| compound | case | method | remark | result |
|---|---|---|---|---|
| clean Ru(0001) | surface Ru atom (bonded to 9 Ru, and to S of the adsorbate; 0.1 Å above the adsorbate-free surface's top heavy atom) beside intact adsorbed COS, coverage 0.99 per nm² | PBEsol ΔSCF on r2SCAN+rVV10 geometries | its lab check passed, but had no case like this; at best metastable, as a reacted form is lower | Ru 3d5/2 core-level binding energy relative to E_F (calibrated against one experimental peak) 279.74 eV; ruthenium 3d5/2 core-electron binding energy shift (ΔCEBE) from the same level in the substrate -0.25 eV |
| clean (10-10) surface of β-Si3N4 | Ru atom (bonded to 10 C, and to Si of the surface) of intact adsorbed RuCp2, coverage 0.76 per nm² | HSE06 ΔSCF on r2SCAN+rVV10 geometries | its lab check passed, but had no case like this; its calibration, in a metal, may not carry over; less sure, as electrons probably drifted into a level that the hole pulls down; less sure for a transition metal in a compound | BE(Ru 3d5/2) relative to E_vac of the surface prior to adsorption (single-line experimental calibration) 287.99 eV |